First-principles data

Task: estimate the PBE+D3 result for rhombohedral lithium gold chloride LiAuCl$_{2}$ (space group #166) (at the lattice parameters of LiAgCl$_{2}$).
Answer: calculated lowest direct band-gap energy E$_{dir}$ 1.442 eV